We ran r2SCAN+rVV10 on the etch step HF(g) → F (on 1 In) + H (on 1 O) (HF splitting its H-F bond, starting over In and O) on F-terminated bixbyite In<sub>2</sub>O<sub>3</sub>(111) (10.1 F nm⁻²) (1.78 nm² cell) (remark: the surface has many forms, and lower ones may exist) and found that its interatomic F-H distance in the activated complex (bond cleaved by the reaction) is 1.08 Å and its lower bound on the imaginary frequency of the transition state is 198 cm⁻¹.